compound, symmetry, system, method, result, measured
Li2RhGa, F-43m, -1.5% biaxial strain in the (001) plane, DFT (PBEsol), mass density 6.050 g/cc; average nearest-neighbor distance 2.553 angstrom; shortest Li–neighbor distance in the first coordination shell 2.553 angstrom; largest Li–ligand distance in the first coordination shell 2.553 angstrom; relative change in the (001) interplanar spacing 2.013 %, -
C15 ZrMo2, Fd-3m, -1.6% uniaxial strain along [110], r2SCAN meta-GGA, mass density 8.618 g/cc; average nearest-neighbor distance 2.816 angstrom; shortest Zr–neighbor distance in the first coordination shell 3.117 angstrom; largest Zr–ligand distance in the first coordination shell 3.305 angstrom; average strain perpendicular to the loading direction 0.573 %, "unstrained ZrMo2 (C15 Laves, Fd-3m): density 8605 kg/m³ (polycrystal, theoretical density from lattice constant, XRD)"
Ca3Au3SbPAs, P-6, -, DFT (PBEsol), "mass density 8.280 g/cc; average nearest-neighbor distance 2.734 angstrom; cell length a 7.120 angstrom; lattice constant c 4.289 angstrom; ⟨d_NN⟩ (Au site, 12-fold coordination) 3.096 angstrom", -
CuGaSTe, Aem2, -, DFT (PBEsol), mass density 5.389 g/cc; average nearest-neighbor distance 2.378 angstrom; cell length a 7.997 angstrom; lattice parameter b 7.967 angstrom; lattice constant c 11.33 angstrom, -
PbHgS2, R3m, -, DFT (PBE), "mass density 6.238 g/cc; average nearest-neighbor distance 2.667 angstrom; cell length a 4.291 angstrom; ⟨d_NN⟩ (Hg site, 4-fold coordination) 2.616 angstrom", -
hafnium germanate, P2_1/m, -, DFT (PBE), mass density 7.430 g/cc; average nearest-neighbor distance 1.873 angstrom; cell length a 5.861 angstrom; lattice parameter b 3.695 angstrom; lattice constant c 7.003 angstrom; β (conventional cell) 111.8 deg, -
pyrite-type RuS2, Pa-3, +1.5% biaxial strain in the (001) plane, r2SCAN meta-GGA, mass density 5.992 g/cc; average nearest-neighbor distance 2.253 angstrom; shortest S–neighbor distance in the first coordination shell 2.198 angstrom; largest S–ligand distance in the first coordination shell 2.391 angstrom; relative change in the (001) interplanar spacing -0.387 %, "unstrained RuS2 (pyrite, Pa-3): density 6.248 g/cm³ (298 K, X-ray diffraction)"
Mg2Mn3O8, C2/m, -, DFT (PBEsol), mass density 4.356 g/cc; average nearest-neighbor distance 1.898 angstrom; cell length a 10.12 angstrom; lattice parameter b 5.673 angstrom; lattice constant c 4.799 angstrom; β (conventional cell) 109.2 deg, -
simple cubic Bi, Pm-3m, -, DFT (PBE), "mass density 9.877 g/cc; average nearest-neighbor distance 3.275 angstrom; cell length a 3.275 angstrom; ⟨d_NN⟩ (Bi site, 6-fold coordination) 3.275 angstrom", "Bi (rhombohedral, R-3m): density 9803 kg/m³, or 9.803 g/cm³"
In3N2Sb, I-4m2, -, DFT (PBEsol), "mass density 6.602 g/cc; average nearest-neighbor distance 2.301 angstrom; cell length a 3.740 angstrom; lattice constant c 17.78 angstrom; ⟨d_NN⟩ (N site, 4-fold coordination) 2.200 angstrom", -
IrAl2, P4/mmm, -, DFT (PBE), "mass density 7.899 g/cc; average nearest-neighbor distance 2.565 angstrom; cell length a 4.286 angstrom; lattice constant c 2.817 angstrom; ⟨d_NN⟩ (Al site, 5-fold coordination) 2.615 angstrom", -
PbZrO3, P4mm, -, DFT (PBEsol), mass density 8.029 g/cc; average nearest-neighbor distance 2.125 angstrom; cell length a 4.105 angstrom; lattice constant c 4.251 angstrom; closest interatomic contact involving lead 2.539 angstrom, PbZrO3 (Pbam): density 8.3 g/cm³
In6GaAlAs8, Pm, -, DFT (PBEsol), mass density 5.352 g/cc; average nearest-neighbor distance 2.566 angstrom; cell length a 7.306 angstrom; lattice parameter b 4.227 angstrom; lattice constant c 13.92 angstrom; β (conventional cell) 90.00 deg, -
HfReS2Se2, P-6m2, -, PBE+D3(BJ), "mass density 7.896 g/cc; average nearest-neighbor distance 2.531 angstrom; cell length a 3.424 angstrom; lattice constant c 12.15 angstrom; ⟨d_NN⟩ (Hf site, 6-fold coordination) 2.635 angstrom", -
Hg2SeTe, P-4m2, -, DFT (PBEsol), "mass density 7.947 g/cc; average nearest-neighbor distance 2.717 angstrom; cell length a 4.486 angstrom; lattice constant c 6.311 angstrom; ⟨d_NN⟩ (Hg site, 4-fold coordination) 2.743 angstrom", -
SnC, P63mc, -, r2SCAN meta-GGA, "mass density 6.743 g/cc; average nearest-neighbor distance 2.186 angstrom; cell length a 3.570 angstrom; lattice constant c 17.50 angstrom; ⟨d_NN⟩ (Sn site, 4-fold coordination) 2.187 angstrom", -
3R-tungsten(IV) sulfide, -, -, rev-vdW-DF2, mass density 7.643 g/cc; average nearest-neighbor distance 2.416 angstrom; cell length a 3.172 angstrom; lattice constant c 18.54 angstrom; closest interatomic contact involving tungsten 2.416 angstrom, "density 7.73 g/cm³ (3R), a = 3.162, c = 18.5 Å (3R)"
NbPtS4, P2/m, -, PBE+D3(BJ), mass density 6.128 g/cc; average nearest-neighbor distance 2.422 angstrom; cell length a 5.429 angstrom; lattice parameter b 3.493 angstrom; lattice constant c 5.948 angstrom; β (conventional cell) 90.86 deg, -
TaIrO4, P2_1/c, -, DFT (PBEsol), mass density 10.71 g/cc; average nearest-neighbor distance 1.984 angstrom; cell length a 5.624 angstrom; lattice parameter b 4.840 angstrom; lattice constant c 5.579 angstrom; β (conventional cell) 116.7 deg, -
BaSrMgReO6, F-43m, -1.5% uniaxial strain along [001], DFT (PBE), mass density 6.732 g/cc; average nearest-neighbor distance 2.133 angstrom; shortest Mg–neighbor distance in the first coordination shell 2.049 angstrom; largest Mg–ligand distance in the first coordination shell 2.108 angstrom; average strain perpendicular to the loading direction 0.459 %, -
diindium trisulfide, R-3, -, DFT-LDA, "mass density 4.880 g/cc; average nearest-neighbor distance 2.559 angstrom; cell length a 6.470 angstrom; lattice constant c 18.35 angstrom; ⟨d_NN⟩ (In site, 6-fold coordination) 2.604 angstrom", "In2S3 (β, I41/amd): density 4.613 g/cm³ (single crystal)"
Mg3CuO4, Pm-3m, (001)-plane biaxial strain: -1%, r2SCAN meta-GGA, mass density 4.573 g/cc; average nearest-neighbor distance 2.075 angstrom; shortest Cu–neighbor distance in the first coordination shell 2.075 angstrom; largest Cu–ligand distance in the first coordination shell 2.113 angstrom; relative change in the (001) interplanar spacing 0.783 %, -
Cu4In3ScO8, C2/m, -, DFT (PBEsol), mass density 5.960 g/cc; average nearest-neighbor distance 1.908 angstrom; cell length a 11.65 angstrom; lattice parameter b 3.282 angstrom; lattice constant c 11.40 angstrom; β (conventional cell) 99.54 deg, -
SnO2, P3121, -, DFT (PBEsol), mass density 5.071 g/cc; average nearest-neighbor distance 1.960 angstrom; cell length a 5.225 angstrom; lattice constant c 6.262 angstrom; closest interatomic contact involving tin 1.960 angstrom, "SnO2 (cassiterite, P42/mnm): density 6.99 g/cm³ (gem-quality mineral)"